Calculated properties

crystal	space group	system	method	energy of formation of a 5 nm nanocrystal based on surface slabs optimised with an ML potential instead of DFT [eV per atom]
beta-Ti6Sn5	-	-	r2SCAN, with faces that a learned potential relaxed and DFT didn't	-0.155
Mg3BN3	P63/mmc	-	r2SCAN+rVV10, with faces that a learned potential relaxed and DFT didn't	-0.921
PdAl3	P21/m	-	r2SCAN, with faces that a learned potential relaxed and DFT didn't	-0.296
Ba5V5O14	P-3m1	-	r2SCAN, with faces that a learned potential relaxed and DFT didn't	-2.858
Sr3LaMn2O8	Amm2	-	r2SCAN, with faces that a learned potential relaxed and DFT didn't	-2.796
Cu8Ge3	R-3c	-	r2SCAN+rVV10, with faces that a learned potential relaxed and DFT didn't	0.179
BaCrO4	Pnma	-	r2SCAN+rVV10, with faces that a learned potential relaxed and DFT didn't	-2.575
InNbTeO5(TeO3)	Pca21	-	r2SCAN, with faces that a learned potential relaxed and DFT didn't	-1.676
Sc5Hf5Ge6	Amm2	-	r2SCAN+rVV10, with faces that a learned potential relaxed and DFT didn't	-0.553
wolframite NiWO4	-	-	r2SCAN+U, with faces that a learned potential relaxed and DFT didn't	-1.848
HfGeO4	I41/amd	face: (2 1 3)	r2SCAN, with faces that a learned potential relaxed and DFT didn't	-2.668
Ba3Ir2O7	I4/mmm	-	r2SCAN, with faces that a learned potential relaxed and DFT didn't	-1.856